zinc-blende InAs (space group No. 216), Co dopant on an In site (CoIn), q = -1, 3 unpaired spins by DFT-PBEsol (remark: its small supercell probably lowers the symmetry; the host's gap nearly or wholly closes in this functional) -> on-site force constant of Co (softest direction) 9.1 eV/Å², on-site force constant of Co (intermediate direction) 9.1 eV/Å², on-site force constant of Co (stiffest direction) 9.2 eV/Å²